With r2SCAN, we obtain for Al3InN2As2 (Cm) (remark: without LO-TO splitting) a maximum zone-center phonon frequency (no LO-TO splitting) of 519 cm-1. With Stillinger-Weber (force field), we obtain for Hg5S4Se (Imm2) (remark: without LO-TO splitting) a maximum zone-center phonon frequency (no LO-TO splitting) of 346 cm-1. With MACE-MPA-0 (machine-learned potential), we obtain for Co3ZrB (Pm-3m) a bulk modulus B0 of 200 GPa. Calculations on Ir5Pt (Cmmm) with r2SCAN (remark: without LO-TO splitting) yield a maximum zone-center phonon frequency (no LO-TO splitting) of 196 cm-1. Calculations on Mo2S2SeTe (Cm) (-1% isotropic strain within the (100) plane) with PET-OMAD-S+D3(BJ) (machine-learned potential) yield a volume per atom of 18.0 Å^3/atom. Calculations on BaNiAs (P-6m2) with HSE06 yield a density of states N(E) averaged over approximately EF ± 0.2 eV of 0.349 states/eV per atom, a Fermi velocity averaged over the Fermi surface of 6.565 10⁵ m/s, a Voigt–Reuss–Hill shear modulus of 26.28 GPa, a Young's modulus (Voigt–Reuss–Hill average) of 69.53 GPa, a single-crystal elastic constant C11 of 105.7 GPa and a single-crystal elastic constant C12 of 70.94 GPa. With r²SCAN+rVV10, we obtain for NiCuGe3O8 (Cm) (-2.25% isotropic strain within the (100) plane) a maximum local spin moment of 1.671 Bohr magnetons, a ΔE vs. the undeformed cell of 14.86 meV/atom and a mean biaxial stress (tension positive) of -10.66 GPa. Calculations on NbAg3SeTe3 (R3m) with r2SCAN yield a volumetric mass density of 6.761 g cm⁻³, an average nearest-neighbor distance of 2.671 Å, a unit-cell parameter a of 12.34 Å, a c-axis length of 4.910 Å and an average nearest-neighbor distance at the 5-coordinate Ag site of 2.951 Å.